First-principles data

Pd2Te3Se (space group #186); r2SCAN; atomic volume: 24.1 A^3/atom
TbFeAl2 (space group Cmcm); r2SCAN; atomic volume: 18.5 A^3/atom
Zn4Ga3Al5O16 (space group R32); HSE06, of the electrons alone, at long wavelengths; optical index n: 1.826; n_max − n_min: 0.011
Tm6Ta5C11 (space group R-3m); r2SCAN; compression modulus: 222 GPa
GaAl3O6 (space group #148); r2SCAN; elastic shear modulus: 145 GPa; Young's modulus: 364 GPa
Ta2NbRu (space group #225); r2SCAN; compression modulus: 234 GPa
Mn3Al2B (space group P4132); r2SCAN; elastic shear modulus: 87 GPa; Young's modulus: 195 GPa
CaY2Se4 (space group I-42d); DD-RSH-CAM with spin-orbit coupling; calculated DD-RSH-CAM direct–fundamental gap difference Eg,dir − Eg: 0.00 eV
ZnGaIO6 (space group P42nm), (110) surface, atoms: as cut; band alignment in G0W0 (on r²SCAN's bands); IP (G0W0): 10.11 eV; depth of the G0W0 quasiparticle conduction band edge below the vacuum level: 7.21 eV
MnHfTi4O12 (space group Cmmm); r²SCAN+U; E_f: -3.12 eV atom⁻¹
alpha-Bi2O3; PBEsol; surface energy weighted by Wulff facet area fractions: 0.40 J m⁻²; percentage area of the main crystallographic form in the equilibrium habit: 34 %; Wulff shape flatness: 1.06; crystal elongation from the Wulff construction: 1.31; Wadell sphericity of the Wulff polyhedron: 0.90; E_f of a 5 nm nanoparticle: -1.200 eV atom⁻¹
Mo13N24 (space group P-6m2); r²SCAN+rVV10; net magnetization: 0.00 μB per atom